Simulation summary

diamond cubic silicon, gold on a lattice site next to a vanadium interstitial defect, charge 0, spin 1, about C3v symmetry, nucleus: Au with 4 Si at 2.34 to 2.44 Å and 1 V at 2.58 Å, part of the defect, 2.58 Å from the atom with the most spin
functional: HSE06 hybrid DFT
remark: transition-metal guests' couplings missed their lab check
¹⁹⁷Au hyperfine A-tensor eigenvalue closest to zero: -16.0 MHz
intermediate-magnitude principal value of the ¹⁹⁷Au hyperfine tensor: -16.0 MHz
A(¹⁹⁷Au) principal value (largest in magnitude): -22.3 MHz
core-polarisation part of the ¹⁹⁷Au Fermi-contact coupling: -1.56 MHz